1. 3C-SiC (space group F-43m) doped with 3.0×10²¹ cm⁻³ Zn occupying 6.25% of the C sites, periodic dopants in charge state q = 0, undoped lattice parameters from r2SCAN, w/o SOC: r²SCAN (remark: not checked against measurements; the valence band edge is ill-defined) calculated mean energy of the lowest minority-channel dopant-induced gap band relative to the valence-band maximum 1.55 eV, calculated lower band edge of the lowest impurity band in the minority-spin channel inside the gap, above the valence-band top 1.37 eV, calculated maximum energy of the lowest minority-spin defect band in the gap above the valence band edge 2.01 eV, occupancy of the lowest minority-spin impurity band in the band gap 84 %, Zn site-projected fraction of the lowest minority-channel impurity band in the gap 28 %, neighbor-atom character around Zn of the lowest in-gap impurity band in the minority-spin channel 31 %
2. BN in the cubic F-43m structure with 1.56% of the N atoms replaced by Ge (1.3×10²¹ cm⁻³), regular array of uncharged dopant atoms, r2SCAN-optimized cell of the undoped host, site point group 3m, spin-orbit effects omitted: r²SCAN (remark: not checked against measurements; another form is close in energy, and other methods may prefer it) calculated mean energy of the lowest minority-channel dopant-induced gap band relative to the valence-band maximum 1.82 eV, calculated lower band edge of the lowest impurity band in the minority-spin channel inside the gap, above the valence-band top 1.64 eV, calculated maximum energy of the lowest minority-spin defect band in the gap above the valence band edge 2.05 eV, occupancy of the lowest minority-spin impurity band in the band gap 100 %, Ge site-projected fraction of the lowest minority-channel impurity band in the gap 35 %, neighbor-atom character around Ge of the lowest in-gap impurity band in the minority-spin channel 28 %